First-principles data

compound	symmetry	case	functional	remark	result	experiment
ordered Mg₀.₃₇₅Zn₀.₆₂₅S	Pm	-	r²SCAN	-	cell parameter a 6.719 Å; cell length b 3.872 Å; c 12.70 Å	-
MoAlSi	P3212	In substituting for Al, 1 in 9	PBEsol	-	ΔE_sub 1.74 eV	-
BGaP₂	R3m	-	LAK	doubtful: it includes the strain energy of another functional's geometry	formation energy -0.23 eV/atom	-
SnSiGe2O8	P-1	-	PBE	-	hole eff. mass (directional harmonic avg.) 1.402 m0; mixing energy relative to SnGe₃O₈ and SnSi₃O₈ in the C2/m structure 10.49 meV per atom	-
Al₃As₆Ga₂In	Pm	neutral missing As atom (v(As)) (site 3 of 6), 24-atom host supercell, chemical potentials taken from the elemental phases	revPBE+D3(BJ)	doubtful: it includes the strain energy of another functional's geometry	defect formation enthalpy ΔHf 2.89 eV	-
Al₂InP₃	Cmc2₁	(100) slab, t_film = 6.0 Å	PBE+D3(BJ)	-	IP 5.82 eV	-
AsGa₂InP₂	Imm2	(010) slab, t_film = 8.0 Å	PBEsol	-	calculated bandgap energy 0.79 eV	-
ordered In₀.₅Al₁.₅O₃	R3	-	PBE+D3(BJ)	doubtful: it includes the strain energy of another functional's geometry	formation energy -2.69 eV/atom	-
ordered Si₀.₅Sn₀.₁₂₅Ge₀.₃₇₅	Pm-3m	-	PBEsol	doubtful: the cell and its end members may not have kept one structure	mixing energy relative to SiSn and SiGe in the Fm-3m structure 44.54 meV per atom	-
Ge₈TiW₃	Pm	-	PET-MAD-S 1.6 (machine-learned potential)	-	shear modulus (VRH average) 102.3 GPa; E_VRH 250.8 GPa; ω_max(Γ) of the simulation cell 328.8 cm⁻¹; Voigt-Reuss-Hill Poisson ratio ν_VRH 0.226; longitudinal acoustic velocity (polycrystalline average) 5.291 km/s; aggregate shear-wave velocity VS 3.149 km/s	-
β-cristobalite silica	I-42d	(110) slab, t_film = 8.9 Å	r²SCAN	doubtful: it includes the strain energy of another functional's geometry	γ_surf 2.14 J m⁻²	SiO2 (phase not stated): mean surface energy 0.2577 J/m² (powder, filler surface in air, sum of dispersion and polar components, gravimetric wetting measurement)
rock-salt hafnium nitride	Fm-3m	-	PBE	doubtful: it includes the strain energy of another functional's geometry	formation energy -1.83 eV/atom	formation enthalpy -88.2 kcal/mol (B1, 298 K)
Ge₄NbTi	Amm2	neutral missing Nb atom (v(Nb)), supercell size: 30 atoms	PBE	-	DOS within ~0.4 eV of EF 0.405 states/eV per atom	-
Pb₂SSe₂Sn	P3m1	(11-20) slab, t_film = 8.6 Å	HSE06	-	calculated bandgap energy 1.54 eV	-
CuAl2O4	Fd-3m	neutral Al vacancy, 28-atom cell	vdW-DF-cx	-	DOS within ~0.4 eV of EF 0.744 states/eV per atom; total magnetization of the cell 0.007 Bohr magnetons; maximum spin magnetic moment on a single atom 0.003 Bohr magnetons	-
ordered In₀.₇₅Ga₀.₂₅P₀.₂₅Sb₀.₇₅	Cm	-	PBEsol	-	DOS within ~0.4 eV of EF 0.096 states/eV per atom; mixing energy relative to In₄PSb₃ and Ga₄PSb₃ in the Cm structure 34.52 meV per atom	-
ordered In₀.₅Al₀.₅N	P3m1	neutral Cu interstitial (Cuᵢ), 36-atom host supercell, chemical potentials taken from the elemental phases	PBE	doubtful: it includes the strain energy of another functional's geometry	defect formation enthalpy ΔHf 4.01 eV	-
As₂Ni₄Zr	P4₂/mnm	(001) slab, t_film = 9.3 Å	WC	-	DOS within ~0.2 eV of EF 0.824 states/eV per atom	-
CuAu-type In₀.₅Ga₀.₅P	-	neutral missing Ga atom (v(Ga)), supercell size: 32 atoms	PBE	-	calculated largest gap near EF 0.840 eV; calculated E_gap (HOMO-LUMO) 0.000 eV	undoped In0.5Ga0.5P (phase not stated): band gap 1.86 eV (lattice-matched to GaAs; varies with ordering)
ordered In₀.₅Ga₀.₅Bi	P3m1	(11-20) slab, t_film = 7.0 Å	PBE	-	electron affinity χ 4.09 eV	-
Cu₃Ni	Pm-3m	(111) slab, t_film = 8.2 Å	MACE-MPA-0 (machine-learned potential)	-	γ_surf 1.41 J m⁻²	-
Hf2SnSiO8	I-4m2	neutral Sn-on-Hf antisite (8-fold site), 24-atom cell, from the pure elements	PET-OMat-S (machine-learned potential)	-	defect formation enthalpy ΔHf 6.65 eV	-
SnSiO4	P21/c	-	HSE06	-	calculated bandgap energy 3.99 eV	-
TiNiGe2	Pmn21	(100) surface, 5.8 Å film	r²SCAN	-	γ_surf 1.23 J m⁻²	-
ordered Mg₀.₇₅Zn₀.₁₂₅Cd₀.₁₂₅S	P-1	-	LDA	-	calculated bandgap energy 1.45 eV	-
α-germanium telluride	-	(11-20) slab, t_film = 10.5 Å	HSE06	-	calculated bandgap energy 1.03 eV	bulk GeTe (R3m): optical gap 0.5 eV
Co₃O₈Zn₂	P6₃mc	Cu-for-Zn substitution (Cu(Zn)) (4-fold site), 1 in every 4 substituted	r²SCAN	-	total magnetization of the cell 6.999 Bohr magnetons; maximum spin magnetic moment on a single atom 0.685 Bohr magnetons	-
Co₂Fe₃Ni	P4/mmm	-	PBE	-	formation energy -0.01 eV/atom	-
ordered MoS₁.₅Se₀.₅	-	2D sheet	LDA	doubtful	IP 5.79 eV	-
LiScTe₂	R3m	(11-20) slab, t_film = 9.2 Å	PBE	-	IP 4.75 eV	-
Al₂Ga	Immm	(001) slab, t_film = 17.4 Å	r²SCAN	-	DOS within ~0.2 eV of EF 0.438 states/eV per atom	-
CoNi₃Si₈	Pmmm	neutral Ni-on-Si antisite (Ni(Si)) (next to 4 Ni), supercell size: 24 atoms	PBEsol	-	DOS within ~0.4 eV of EF 0.293 states/eV per atom	-